Simulation summary

Calculations on a ferroelectric o-phase (Pca21) Hf0.5Zr0.5O2 (001) layer between two grounded Ti-terminated TiN (111) contacts (film thickness 10 cation planes, ordered cation arrangement, misfit strain taken up by rock-salt TiN, sharp interfaces, no domain walls, P measured from cubic fluorite) with PBEsol on r²SCAN+rVV10 geometries (remark: not checked against measurements; the film became distorted at an interface) yield an out-of-plane electric field in the film (negative if it opposes the polarization) of -1.9 MV/cm.
With PBEsol on r²SCAN+rVV10 geometries, we obtain for (0001)-oriented wurtzite ZnO between shorted (111)-oriented silver electrodes (tFE = 8 cation layers, Ag (FCC) strained to match the FE, single domain, abrupt metal/FE interfaces) (remark: not checked against measurements; sensitive to the k-mesh; a band edge is near the Fermi level in r2SCAN+rVV10, so carriers may spill into the film) an out-of-plane electric field in the film (negative if it opposes the polarization) of -1.5 MV/cm.